Simulation summary

[ωB97X-D3(BJ)] product complex of the gas-phase ligand exchange Cu(iPr-amd) + SiH(CH3)3 → CuH + Si(CH3)3(N(C(CH3)(NCH(CH3)2))(CH(CH3)2)), singlet; iPr-amd: N,N'-diisopropylacetamidinate: S − S(separated reactants) at 298 K and 1 bar = -187.8 J/(mol K), Hirshfeld partial charge summed over the first reactant's atoms = 0.16 e
[ωB97X-D3(BJ)] intermediate in the formation of IrF4I2 and HF from IrF5I and HI by vapor-phase protonolysis, quartet, whose only reacting bonds are the old Ir-F and the new H-F: S − S(separated reactants) at 298 K and 1 bar = -121.0 J/(mol K), Hirshfeld partial charge summed over the first reactant's atoms = -0.24 e, spin density summed over the first reactant's atoms = 2.07
[ωB97X-D3(BJ)] intermediate in the gas-phase formation of Al(C2H5)2F and Zn(C2H5)F from Al(C2H5)F2 and Zn(C2H5)2 via ligand exchange, singlet, with both the old and the new bonds: S − S(separated reactants) at 298 K and 1 bar = -193.1 J/(mol K), Hirshfeld partial charge summed over the first reactant's atoms = -0.24 e
[ωB97X-D3(BJ)] pre-reactive complex of the abstraction MoOCl3 + SiCl3 → MoOCl2 + SiCl4 in the gas phase, triplet: S − S(separated reactants) at 298 K and 1 bar = -183.0 J/(mol K), Mo–Si distance for the extra bond between the two reactants = 2.76 Å, order of the additional molybdenum-silicon bond between the two reacting species from Mayer analysis = 0.43, Hirshfeld partial charge summed over the first reactant's atoms = -0.14 e, spin density summed over the first reactant's atoms = 1.47